the gas-phase dissociation NbI⁻ → Nb⁻ + I
functional: ωB97M-V//ωB97X-D3(BJ)
remark: not checked against measurements; includes a large, rough spin-orbit shift; a ground state's spin is unsure; an atom's spin-orbit lowering may be too small
D(0 K): 3.66 eV

gas-phase dissociation AuMe3(PMe3)⁻ (in loosely held pieces) → AuMe2(PMe3)⁻ (as loosely held pieces) + CH3
functional: ωB97M-V//ωB97X-D3(BJ)
remark: not checked against measurements; the ion is at best metastable; a dipole-bound anion wouldn't show in this basis
D(0 K): 0.33 eV